Computed values

* amorphous SiO2 with 4.1 OH per nm², reaction O-H* + Ru(EtCp)2 → O-Ru(EtCp)* + EtCpH (Ru(EtCp)2 = bis(ethylcyclopentadienyl)ruthenium) at a full inhibitor layer of benzotriazole (bound by benzotriazole + OH* → C6H4N3* + H2O; 2.1 per nm²), less one molecule per cell,, 1.45 nm² cell: r2SCAN+rVV10 (remark: not checked against measurements; one patch of a glass that a learned potential made; the reference layer relaxed to a lower form; the slab has a lower form) saddle-point energy relative to the isolated reactants 0.89 eV, activation barrier relative to the adsorbed state 1.77 eV, ΔE, separated reactants → adsorbed products 0.21 eV, reaction energy from the separated reactants to the separated products 1.56 eV
* amorphous Si3N4 with 4.3 F and 4.3 NH per nm², reaction N-H* + HfCp(NMe2)3 → N-Hf(C5H5)(NMe2)2* + HNMe2 (HfCp(NMe2)3 = (cyclopentadienyl)tris(dimethylamido)hafnium), 1.16 nm² cell: HSE06-D3(BJ)//r2SCAN+rVV10 (remark: r2SCAN+rVV10 missed its lab check on barriers; crowded by its periodic images; its edge-sharing tetrahedra may be unusually reactive; one patch of a glass that a learned potential made; other bonds change too; the slab has a lower form) saddle-point energy relative to the isolated reactants -0.58 eV
* amorphous Al2O3 with 7.2 OH per nm², reaction O-H* + MoOCl4 → O-MoOCl3* + HCl at a full inhibitor layer of aniline (bound by aniline + OH* → C6H6N* + H2O; 4.5 per nm²), 1.11 nm² cell: optB88-vdW//r2SCAN+rVV10 (remark: not checked against measurements; from a constrained structure, not a true saddle; one patch of a glass that a learned potential made; the slab has a lower form) saddle-point energy relative to the isolated reactants 2.49 eV, shift of the transition-state energy by the inhibitor, inhibited less uninhibited surface, each at its best site 3.69 eV
* clean W(110), reaction Hf(OtBu)4 → C16H35HfO4* + H* (by C-H scission; Hf(OtBu)4 = tetrakis(tert-butoxo)hafnium) at a full inhibitor layer of (dimethylamino)trimethylsilane (bound by SiMe3(NMe2) → SiC5H14N* + ½ H2; 2.0 per nm²), less one molecule per cell,, 1.48 nm² cell: r2SCAN+rVV10 (remark: not checked against measurements) saddle-point energy relative to the isolated reactants -0.64 eV, activation barrier relative to the adsorbed state 0.69 eV, shift of the transition-state energy by the inhibitor, inhibited less uninhibited surface, each at its best site 2.27 eV, ΔE, separated reactants → adsorbed products -1.86 eV
* clean Ru(0001), reaction Hf(NMe2)4 → C8H23HfN4* + H* (by C-H scission; Hf(NMe2)4 = tetrakis(dimethylamido)hafnium) at a full inhibitor layer of hexafluoroacetylacetone (enol) (bound by Hhfac → C5HO2F6* + ½ H2; 2.5 per nm²), 1.57 nm² cell: optB88-vdW//r2SCAN+rVV10 (remark: not checked against measurements; the inhibitors move aside, over an unknown barrier) saddle-point energy relative to the isolated reactants -0.23 eV, activation barrier relative to the adsorbed state 0.86 eV, shift of the transition-state energy by the inhibitor, inhibited less uninhibited surface, each at its best site 2.50 eV